Calculated properties

Q: What does DFT-r2SCAN give for NaSbTe2 [R3m]?
A: The electron effective mass is 0.16 electron masses.

Q: What does r2SCAN+D3(BJ) give for RbAlC2O6 [#148]?
A: The electron effective mass is 1.38 electron masses.

Task: estimate the HLE16 result for Bi2OSe2 [#12].
Answer: electron effective mass 0.30 electron masses

Q: What does DFT-r2SCAN give for Li3Y2ScS3Te3 [#157] (remark: doubtful)?
A: The electron effective mass is 1.29 electron masses.

Q: What does SCAN give for Al4B2N4AsP [Cm]?
A: The electron effective mass is 0.32 electron masses.

Task: estimate the r2SCAN+D4 result for Rb4AuBr3 [#65].
Answer: electron effective mass 0.85 electron masses

Q: What does r2SCAN+rVV10 give for ScInSb2S6 [#160]?
A: The electron effective mass is 0.68 electron masses.

Task: estimate the DFT (LDA) result for NaGaSi [P63/mmc] (remark: doubtful: the gap is so narrow that the bands may be inverted).
Answer: electron effective mass 0.33 electron masses

Q: What does MVS give for SnSi5N8 [Pm]?
A: The electron effective mass is 0.51 electron masses.

Q: What does DFT-r2SCAN give for Rb2I2BrCl3 [#160]?
A: The electron effective mass is 1.28 electron masses.

Task: estimate the revTPSS result for CsKTa2O6 [#225].
Answer: electron effective mass 0.39 electron masses

Q: What does r2SCAN+D3(BJ) give for ZrTiPt2Si2 [#115]?
A: The electron effective mass is 0.54 electron masses.

Q: What does DFT-HSE06 give for ZnHfO3 [#148]?
A: The electron effective mass is 0.41 electron masses.

Task: estimate the DFT-PBEsol result for Rb2CaMgBi2 [#115].
Answer: electron effective mass 0.09 electron masses

Q: What does DFT-PBEsol give for K2Li2ZrSe4 [C2/m] (remark: doubtful)?
A: The electron effective mass is 0.41 electron masses.

Q: What does DFT-r2SCAN give for In2TeS5 [#1]?
A: The electron effective mass is 1.04 electron masses.

Task: estimate the DFT-HSE06 result for Na5H4F [#12].
Answer: electron effective mass 0.54 electron masses

Q: What does DFT-PBEsol give for Sr4TeS3 [Pm-3m]?
A: The electron effective mass is 0.37 electron masses.

Task: estimate the DFT-HSE06 result for Mg6NPAs2 [#225].
Answer: electron effective mass 0.09 electron masses

Task: estimate the DFT-r2SCAN result for CuZn2BS4 [#82].
Answer: electron effective mass 0.25 electron masses

Task: estimate the AK13 result for CsBaIrH6 [#216] (remark: doubtful).
Answer: electron effective mass 1.35 electron masses

Q: What does r2SCAN+D3(BJ)-ATM give for Hf4SnS6Se4 [#156]?
A: The electron effective mass is 0.54 electron masses.

Q: What does DFT-r2SCAN give for B2NP [#115]?
A: The electron effective mass is 0.31 electron masses.

Task: estimate the DFT-r2SCAN result for SbScF6 [#148].
Answer: electron effective mass 1.08 electron masses